Computed values

GGA-PBEsol run on hydroxylated (101) face of α-cristobalite SiO2 with 4.9 OH nm⁻² present as single silanols, band of the O-H stretch of weakly hydrogen-bonded OH bonded to Si (2 modes per cell) at the reacting site before the step O-HfCl3* + MeNH2 → O-HfCl2(NHMe)* + HCl (earlier: HfCl4 binds at O-H and loses Cl as HCl), 1.6 nm² per periodic cell finished: mean bond length ⟨r⟩ of the stretching bonds = 0.978 Å
rev-vdW-DF2 run on β-Si3N4(0001) with 6.0 NH2 and 6.0 NH per nm², band of the antisymmetric N-H stretch of NH2 bonded to Hf (one mode per cell) at the reacting site before the step N-Hf(NH2)(NEtMe)2* + NH3 → N-Hf(NH2)2(NEtMe)* + HNEtMe (earlier: Hf(NEtMe)4 binds at N-H and loses NEtMe as HNEtMe, then NH3 replaces the grafted group's NEtMe with NH2, releasing HNEtMe), 1.5 nm² cell finished: mean bond length ⟨r⟩ of the stretching bonds = 1.023 Å
r2SCAN+rVV10 run on amorphous HfO2 with 6.7 OH per nm², band of the O-H stretch of OH bonded to two Hf (the higher in wavenumber of 2 such; one mode per cell) at the reacting site after the step O-HfCl3* + H2O → O-HfCl2(OH)* + HCl (earlier: HfCl4 binds at O-H and loses Cl as HCl), 1.2 nm² cell (remark: one small patch, and a learned potential made the glass; the product may have lower forms) finished: mean bond length ⟨r⟩ of the stretching bonds = 0.959 Å, interatomic force constant along the bond axis, from the Cartesian Hessian = 50.7 eV/Å²
rev-vdW-DF2 run on otherwise hydrogen-saturated 2×1 silicon (001) surface, band of the Si-Cl stretch of Cl bonded to Si (one mode per cell) at the reacting site before the step Cl* + H* → HCl(g) (with one atom from each of two neighbouring top atoms that aren't dimerised (SiH-Cl and GeH-H); each site atom also has an outer H), 2.4 nm² per periodic cell finished: mean bond length ⟨r⟩ of the stretching bonds = 2.091 Å
rev-vdW-DF2 run on pristine Ru(0001), band of the symmetric Ru-Si stretch of Si bonded to three Ru (one mode per cell) at the reacting site after the step SiH2Cl* → SiH2* + Cl* (earlier: SiH2Cl2 dissociates at its bond to Cl), 1.0 nm² per periodic cell (remark: two H had left the Si atom beforehand, which the equation doesn't show; the product may have lower forms) finished: mean bond length ⟨r⟩ of the stretching bonds = 2.368 Å